[DFT (r2SCAN)] monoclinic Na2CS3 in C2/c: net spin moment = 0.00 μ_B/atom